hexagonal Zr in P63/mmc, vacancy-mediated molybdenum diffusion, substitutional on the Zr site, paired with V_Zr
functional: optB86b-vdW on r2SCAN geometries
remark: not checked against measurements; a lower path may be missing
migration barrier (within the (001) plane): 0.61 eV
upper bound on the migration barrier (in all three dimensions): 0.74 eV
top of the highest hop in which the guest moves (above the lowest guest-vacancy pair): 0.61 eV

O vacancy near the interface of SiO2 on the polar faces of GaN, interface 2 between GaN (N face, (000-1)) and amorphous SiO2, 4.1 Å into the SiO2, 2 Si nearest neighbours, EF at VBM (GaN), with respect to O2 molecules
functional: r2SCAN
remark: one site in one model; not checked against measurements
formation energy (charge +2): 4.45 eV
formation energy (charge +1): 4.83 eV
formation energy (charge 0): 5.17 eV

hexagonal Lu5Pb3 in P63/mcm, after r2SCAN structural relaxation
functional: LAK + Boltzmann transport with a constant mean free path
remark: the same calculation in r2SCAN missed its lab check
apparent carrier density from the size of the mean Hall coefficient at 295 K: 0.969 ×10²² cm⁻³
Hall mobility at 295 K per nm of mean free path: 1.58 cm²/(V s)

the reaction Ir(EtCp)(cod)* → Ir(cyclo[C(CHCH3)CHCHCHCH])(cod)* + H* on Ir(111), cod: 1,5-cyclooctadiene
functional: harmonic transition-state theory on rev-vdW-DF2
remark: this method missed its lab check on barriers
log10 of the forward rate constant in s⁻¹ (200 °C): 8.8
log10 of the forward rate constant in s⁻¹ (300 °C): 9.5
log10 of the forward rate constant in s⁻¹ (400 °C): 9.9
log10 of the backward rate constant in s⁻¹ (300 °C, per site at unit coverages): -15.6
log10 of the reaction probability per collision from the gas (300 °C): 0.0

AlN in non-crystalline form, one Kr atom, lowest-energy interstitial site of one cell, centre 0.79 Å from the nearest pristine host atom, shortest contact with the host Kr···Al 2.55 Å, static configuration
functional: r2SCAN+rVV10
remark: a learned potential made the glass; bonds of the glass change
harmonic wavenumber of the guest with the glass held still (highest mode): 210 cm-1
harmonic wavenumber of the guest with the glass held still (2nd highest mode): 140 cm-1
harmonic wavenumber of the guest with the glass held still (3rd highest mode): 120 cm-1

hexagonal Os in P63/mmc, isolated 1.78 nm thick (11-20) slab, 13-layer slab
functional: PBEsol + non-self-consistent spin-orbit coupling on rescaled r2SCAN geometries
remark: the relaxation wasn't fully converged; functionals differ widely on its moments
density of states at the Fermi level: 0.959 states/(eV atom)

an adlayer of CO on Hf/N-terminated HfN(100), 1.03 nm² cell
functional: optB88-vdW//rev-vdW-DF2
remark: not checked against measurements; the surface itself rearranges; at best metastable in rev-vdW-DF2; a forced packing, past saturation; the program warned about an electronic state
mean adsorption energy per adsorbate (negative if bound) (15.6 per nm²): -0.61 eV

orthorhombic TaNiB in Cmcm, r2SCAN cell and atomic positions, with b > a > c
functional: LAK
product ρλ of resistivity and mean free path (constant mean free path, along a): 11.4 ×10⁻¹⁶ Ω m²
product ρλ of resistivity and mean free path (constant mean free path, along b): 48.2 ×10⁻¹⁶ Ω m²
product ρλ of resistivity and mean free path (constant mean free path, along c): 14.8 ×10⁻¹⁶ Ω m²
product ρλ of resistivity and mean free path (constant mean free path, from the conductivity's mean over directions): 17.0 ×10⁻¹⁶ Ω m²

zinc-blende AlP in F-43m, Sn on P's site, charge -1, no free-carrier scattering, 1e20 defects/cm³
functional: r2SCAN + T-matrix and Boltzmann transport
remark: this method missed its lab check on dopants that give free carriers; the defect's scattering is probably a little low
lattice thermal conductivity at 300 K (with only the defect's force-constant change): 74.1 W/(m K)

germanium (100) surface in the 2×1 reconstruction with one chlorine atom at each end of every dimer, etch step (*Ge)2(*GeCl)GeCl + HF(g) → (*Ge)2GeClF + *GeHCl (HF breaking the Ge-Ge dimer bond), simulation cell of 1.28 nm²
functional: transition-state theory on HSE06-D3(BJ)//r2SCAN+rVV10
remark: r2SCAN+rVV10 missed its lab check on barriers
log10 of the rate of crossing the barrier in s⁻¹ (from the gas at 1 Torr, per free site, 25 °C): -20.2
log10 of the rate of crossing the barrier in s⁻¹ (from the gas at 1 Torr, per free site, 250 °C): -10.2
log10 of the rate of crossing the barrier in s⁻¹ (from the gas at 1 Torr, per free site, 600 °C): -4.8
log10 of the rate constant of crossing the barrier in s⁻¹ (from the adsorbed state, 25 °C): -12.6

W (110), bare, MoCl5 adsorbed on a full inhibitor layer of pyrrole (bound by pyrrole → C4H4N* + ½ H2; 4.7 per nm²), A = 1.48 nm² per cell
functional: transition-state theory on r2SCAN+rVV10
remark: not checked against measurements; each molecule is taken to wait as the bound ion; the adsorbed precursor is ionized, so this holds only at about one per cell; with estimated vibrations
Arrhenius activation energy of molecular desorption (400 °C): 2.35 eV
log10 of the prefactor of molecular desorption in s⁻¹ (400 °C): 16.8
log10 of the rate constant of molecular desorption in s⁻¹ (250 °C): -5.8
log10 of the rate constant of molecular desorption in s⁻¹ (400 °C): -0.7
log10 of the rate constant of molecular desorption in s⁻¹ (550 °C): 2.5

third intermediate in the aqueous cleavage of the Si-N bond of Si(NH2)3-N(SiH3)2 (a cluster model of silicon nitride) by H3PO4, 3 further explicit waters, etchant at 1 mol/L, associative path; at this point: adduct
functional: B3LYP-D4/C-PCM
Si-N distance (bond to the leaving group): 1.726 Å
Si-O distance (new bond): 1.634 Å
angle between the new bond and the bond to the leaving group: 117 degrees

amorphous indium gallium oxide with an atomic In:Ga ratio of 1:1, O atom (bonded to 2 In and 2 Ga at 1.93 to 2.25 Å), defect-free, melt-quenched sample 1
functional: HSE06 on r2SCAN geometries
remark: such values missed their lab check; a learned potential made the glass
quadrupole coupling C_Q of ¹⁷O: -3.11 MHz

gas-phase reaction CoCl2(OH)⁻ → CoCl(OH) + Cl⁻
functional: ωB97M-V//ωB97X-D3(BJ)
remark: not checked against measurements
dissociation energy at 0 K: 2.22 eV

Si(001)–Si4O5N2 interface, Si atom (bonded to 2 O at 1.63 to 1.64 Å, 1 N at 1.72 Å and 1 Si at 2.34 Å; 4.4 Å from the defect's centre; 0.9 Å into the amorphous Si4O5N2 from the interface) at interstitial H (charge -1; 1.4 Å into the Si from the interface) in a stack
functional: HSE06 ΔSCF
remark: atoms' shifts narrowly missed their lab check; one small model of the interface; the frozen core made Si's shifts 12% too large in test molecules
core-level Si 2p binding-energy shift (relative to the same atom without the defect): -0.32 eV

first transition state in the aqueous cleavage of the Si-O bond of Si(CH3)(OH)2-OSiH3 (a cluster model of a low-k organosilicate) by HF with H3PO4, 3 further explicit waters, etchant at 1 mol/L, its parts already together, associative path; at this point: Si-F forms and H transfer
functional: B3LYP-D4/C-PCM
Si-O distance (bond to the leaving group): 1.679 Å
magnitude of the imaginary frequency: 142 cm-1
Si-F distance (forming bond): 2.173 Å
angle between the forming bond and the bond to the leaving group: 171 degrees

c-[CH(O)CH2CH2CHCHCH]* + O* → c-[CCH(O)CH2CH2CHCH]* + OH* on Ru(10-11)
functional: rev-vdW-DF2
C-H distance in the transition state (breaking bond): 1.46 Å
H-O distance in the transition state (forming bond): 1.32 Å
magnitude of the transition state's imaginary frequency (rigid slab): 1620 cm-1
net Bader charge on the adsorbate in the transition state: -1.49 e
zero-point correction to the forward barrier: -0.15 eV

cubic IrAl in Pm-3m, site-exchange disorder, chemical long-range order 0.91 on a scale from 0 for random to 1 for ordered
functional: PBEsol
remark: a cell changed shape, which a film might not allow
density of states at the Fermi level: 0.26 states/(eV atom)
energy above the perfect crystal: 0.114 eV/atom

zinc-blende CdTe in F-43m, Fe on Cd's site
functional: r2SCAN+rVV10 with HSE06 band edges
remark: this method missed its lab check
highest stable charge: 1 e
lowest stable charge: 0.00 e

amorphous In-Ga-Zn oxide (In:Ga:Zn = 5:1:3), O atom (bonded to 4 In; 2.79 Å from the defect) at interstitial H (charge +1; as a hydroxyl; nearest metals In at 2.6 Å, Zn at 2.6 Å, In at 2.6 Å, In at 2.6 Å and In at 2.7 Å)
functional: r2SCAN
remark: not checked against measurements; a learned potential made the glass; without the cell's charged background, about 0.2 eV higher per unit of positive charge; with the core hole its sign may differ
initial-state O 1s binding-energy shift (relative to its element's mean in the defect-free film): -0.01 eV
initial-state O 1s binding-energy shift (relative to the same atom without the defect): 0.17 eV

bond scission in CH2CH* to give CH2* and CH* on a β-Mo2N(001) slab terminated by Mo and N atoms
functional: optB88-vdW//rev-vdW-DF2
remark: not checked against measurements
reaction energy (each species adsorbed separately): -0.47 eV

gaseous CoCl(CO), name: carbonylchlorocobalt
functional: ωB97X-D3(BJ)
Hirshfeld charge on the Co atom: 0.31 e
Hirshfeld charge on the Cl atom: -0.34 e
Hirshfeld charge on the carbonyl ligand: 0.03 e
Hirshfeld spin population on the Co atom: 2.06
Hirshfeld spin population on the Cl atom: 0.02
Hirshfeld spin population on the carbonyl ligand: -0.07

zinc-blende GeSi in F-43m, P on Si's site, ordered model, charge +1, no free-carrier scattering
functional: r2SCAN + T-matrix and Boltzmann transport
remark: this method missed its lab check on dopants that give free carriers; the real, disordered material conducts heat much less well
threshold defect concentration (lowering the lattice thermal conductivity at 300 K by 10%): 1.1e+20 cm⁻³

MoSi2 (C11b), (103)[010] symmetric tilt GB, P on Mo site, 1 solute atom per 0.99 nm²
functional: PBEsol
remark: not checked against measurements
segregation energy from a substitutional site in bulk MoSi2 (negative if bound) (most stable site): -1.40 eV